Simulation summary

According to PET-MAD, by classical dynamics at 300 K, MgAl6O10 in Cm (temperature: 1600) has a coefficient of linear thermal expansion (CLTE) at 300 K from MD simulations using a universal machine-learning potential of 9.1 ppm/K.